DFT results

AgSnGaF6 (space group P3), under biaxial strain of +0.75% in the (0001) plane
functional: LDA
computed direct band gap: 3.615 eV

Ta4VW (space group P4mm)
functional: HSE06
computed energy gap: 0.0 eV

Cs2CuMnI5Cl (space group Fmm2), parallel spins
functional: PBEsol+U
computed energy gap: 0.2 eV

MoCoGaC (space group P-3m1)
functional: r2SCAN+rVV10
E_form: -0.1 eV/atom